At the r2SCAN+rVV10 shifted to the HSE06 gap level, CaReO4I (C2/m) shows a real part of the refractive index at 589 nm with the electric field 54° off the a axis of 1.94, a refractive index at 589 nm at 27° to the c axis of 1.95 and a n (E ∥ b, λ = 589 nm) of 1.96.
According to r2SCAN+U shifted to the HSE06 gap, Fr2TiF5 (Pmmm) has a refractive index n along [100] at λ = 589 nm of 1.51, a n (E ∥ b, λ = 589 nm) of 1.52 and a refractive index along the c axis at 589 nm of 1.52.
At the r2SCAN+rVV10 shifted to the HSE06 gap level, BaSrNI (R-3m) shows a refractive index at 589 nm (E ⊥ c) of 2.43 and a refractive index along the c axis at 589 nm of 2.46.
At the r2SCAN shifted to the HSE06 gap level, Sm3SbO7 (Cmcm) shows a refractive index n along [100] at λ = 589 nm of 1.98, a n (E ∥ b, λ = 589 nm) of 1.99 and a refractive index along the c axis at 589 nm of 1.98.
At the r2SCAN+rVV10 shifted to the HSE06 gap level, SnGeO3 (R-3) shows a refractive index at 589 nm (E ⊥ c) of 2.20 and a refractive index along the c axis at 589 nm of 2.10.
At the r2SCAN shifted to the HSE06 gap level, CsInSn2F8 (P-1) shows a real part of the refractive index at 589 nm with the electric field 34° off the a axis of 1.65, a refractive index at 589 nm for light polarized at 48° to b of 1.70 and a refractive index at 589 nm at 37° to the c axis of 1.71.
At the r2SCAN shifted to the HSE06 gap+SOC level, CsBiBe2Br8 (R-3) shows a refractive index at 589 nm (E ⊥ c) of 2.22 and a refractive index along the c axis at 589 nm of 2.27.
At the r2SCAN+rVV10 shifted to the HSE06 gap level, CrPSeS3 (C2/m) shows a refractive index along c* at a wavelength of 589 nm of 2.62, a n (E ∥ b, λ = 589 nm) of 3.12 and a refractive index n along [100] at λ = 589 nm of 3.16.
According to r2SCAN+rVV10 shifted to the HSE06 gap, AsO2 (Pc) has a refractive index at 589 nm at 42° to the c axis of 1.89, a n (E ∥ b, λ = 589 nm) of 1.92 and a real part of the refractive index at 589 nm with the electric field 13° off the a axis of 1.94.
At the r2SCAN+U shifted to the HSE06 gap level, Sr16V8O31 (P1) shows a refractive index at 589 nm for light polarized at 59° to b of 2.29, a real part of the refractive index at 589 nm with the electric field 24° off the a axis of 2.16 and a refractive index at 589 nm for light polarized at 31° to b of 3.54.
According to r2SCAN+rVV10 shifted to the HSE06 gap, SrAg2Te2 (P-3m1) has a refractive index at 589 nm (E ⊥ c) of 3.12 and a refractive index along the c axis at 589 nm of 3.19.
According to r2SCAN+rVV10 shifted to the HSE06 gap, PbRhH2F8 (C2/m) has a refractive index along the c axis at 589 nm of 1.58, a refractive index at 589 nm for light polarized at 19° to b of 1.75 and a real part of the refractive index at 589 nm with the electric field 23° off the a axis of 1.79.
At the r2SCAN shifted to the HSE06 gap level, K2Zn3SiAs4 (C222) shows a refractive index n along [100] at λ = 589 nm of 3.42, a n (E ∥ b, λ = 589 nm) of 2.94 and a refractive index along the c axis at 589 nm of 3.42.
At the r2SCAN+rVV10 shifted to the HSE06 gap level, SiBCNH3Cl5 (P2_1/m) shows a n (E ∥ b, λ = 589 nm) of 1.65, a refractive index at 589 nm at 41° to the c axis of 1.69 and a real part of the refractive index at 589 nm with the electric field 46° off the a axis of 1.72.
At the r2SCAN+rVV10 shifted to the HSE06 gap level, Ba2ZnHfS5 (Cmc2_1) shows a refractive index n along [100] at λ = 589 nm of 2.65, a n (E ∥ b, λ = 589 nm) of 2.57 and a refractive index along the c axis at 589 nm of 2.45.
At the r2SCAN shifted to the HSE06 gap level, Na2ZnSbH (P21/m) shows a refractive index n at 589 nm for polarisation normal to (100) of 2.76, a refractive index along the c axis at 589 nm of 3.72 and a n (E ∥ b, λ = 589 nm) of 3.90.
At the r2SCAN+rVV10 shifted to the HSE06 gap level, Cs2Bi2PaS6 (C2/m) shows a refractive index along c* at a wavelength of 589 nm of 2.30, a refractive index n along [100] at λ = 589 nm of 2.60 and a n (E ∥ b, λ = 589 nm) of 2.62.
According to r2SCAN+rVV10 shifted to the HSE06 gap, CsNa2PS4 (I-42m) has a refractive index at 589 nm (E ⊥ c) of 1.98 and a refractive index along the c axis at 589 nm of 1.97.
At the r2SCAN shifted to the HSE06 gap level, Ta2FePdSn2 (I-42d) shows a refractive index at 589 nm (E ⊥ c) of 6.81 and a refractive index along the c axis at 589 nm of 7.07.
According to r2SCAN shifted to the HSE06 gap, SrCaNBr (R3m) has a refractive index at 589 nm (E ⊥ c) of 2.19 and a refractive index along the c axis at 589 nm of 2.22.
At the r2SCAN+U shifted to the HSE06 gap level, SrLaCrO4 (I4mm) shows a refractive index at 589 nm (E ⊥ c) of 2.11 and a refractive index along the c axis at 589 nm of 2.15.
At the r2SCAN shifted to the HSE06 gap level, LuHSe (P-6m2) shows a refractive index at 589 nm (E ⊥ c) of 2.98 and a refractive index along the c axis at 589 nm of 2.99.
According to r2SCAN shifted to the HSE06 gap, Mg4SiS6 (Cc) has a refractive index at 589 nm at 28° to the c axis of 2.14, a n (E ∥ b, λ = 589 nm) of 2.15 and a real part of the refractive index at 589 nm with the electric field 49° off the a axis of 2.15.
According to r2SCAN+rVV10 shifted to the HSE06 gap, AlPSe2S2 (P222) has a refractive index n along [100] at λ = 589 nm of 2.28, a n (E ∥ b, λ = 589 nm) of 2.32 and a refractive index along the c axis at 589 nm of 2.20.
According to r2SCAN+rVV10 shifted to the HSE06 gap, KTl2NpBr6 (P2_1/c) has a refractive index at 589 nm at 7° to the c axis of 1.88, a refractive index (589 nm, nearly ⊥ bc plane) of 1.90 and a n (E ∥ b, λ = 589 nm) of 1.94.
According to r2SCAN+rVV10 shifted to the HSE06 gap, NaTlI2 (R-3m) has a refractive index at 589 nm (E ⊥ c) of 2.21 and a refractive index along the c axis at 589 nm of 2.30.
At the r2SCAN+U shifted to the HSE06 gap level, CaLa3Co2O8 (Cm) shows a refractive index along the c axis at 589 nm of 1.69, a n (E ∥ b, λ = 589 nm) of 1.46 and a refractive index n along [100] at λ = 589 nm of 2.19.
At the r2SCAN+rVV10 shifted to the HSE06 gap level, C8H8Cl2N4Zn (Ccce) shows a refractive index n along [100] at λ = 589 nm of 1.80, a n (E ∥ b, λ = 589 nm) of 1.79 and a refractive index along the c axis at 589 nm of 1.80.
According to r2SCAN+rVV10 shifted to the HSE06 gap, Cs2AuHCl6 (I4/mmm) has a refractive index at 589 nm (E ⊥ c) of 2.12 and a refractive index along the c axis at 589 nm of 1.81.
According to r2SCAN shifted to the HSE06 gap, ThAs8O18 (C2/c) has a n (E ∥ b, λ = 589 nm) of 1.82, a refractive index at 589 nm at 29° to the c axis of 1.82 and a real part of the refractive index at 589 nm with the electric field 39° off the a axis of 1.86.
At the r2SCAN shifted to the HSE06 gap level, Sc2PdPtSb2 (Pm) shows a refractive index (589 nm, nearly ⊥ bc plane) of 4.63, a refractive index at 589 nm at 8° to the c axis of 4.63 and a n (E ∥ b, λ = 589 nm) of 4.64.
According to r2SCAN shifted to the HSE06 gap+SOC, K8Bi2Te (Immm) has a refractive index n along [100] at λ = 589 nm of 2.55, a n (E ∥ b, λ = 589 nm) of 2.85 and a refractive index along the c axis at 589 nm of 2.81.